Simulation summary

When Co4Ir5 (No. 71) is calculated with r²SCAN, the elongation of the crystal's equilibrium form is 1.09, the particle flatness (Wulff model) is 1, the surface energy weighted by Wulff facet area fractions is 2.261 J m⁻², the nanoparticle formation energy (size 5 nm) is 0.311 eV per atom and the degree of sphericity of the equilibrium crystal habit is 0.91.
We ran RPBE on the Mg2Pd4CdTl (201) surface (No. 55) (remark: on (201), next to Pd) and found that its activation barrier Ea for dissociating gaseous H2 on the surface, calculated with the RPBE functional is 0.312 eV, its H2 dissociation TS energy (RPBE) is 0.31 eV and its RPBE dissociative adsorption energy of H2 (adjacent fragments) is -0.26 eV.
When Cd(C4H3O2N2)Cl·H2O (No. 14) is calculated with HSE06, the calculated band-gap energy is 4.99 eV.
We ran r2SCANh on Mg16SbS15 (Fmm2) and found that its volume per atom is 23.2 A^3/atom.
We ran r²SCAN on ErAl2Ge2 (No. 164) (remark: 4f levels left out) and found that its calculated band-gap energy is 0.00 eV.
When interstitial Cl in SrNbO3 (Pnma) is calculated with r²SCAN, the volume change on inserting one Cl atom is 15.8 Å3 and the change in total magnetic moment of the cell on adding one Cl atom is 0.03 Bohr magnetons.
When HgCTe (Cmcm) (no spin) is calculated with r2SCAN+rVV10, the E_form is 1.12 eV per atom.
When Ti3AlN (No. 127) is calculated with r²SCAN, the bulk modulus B is 172 GPa.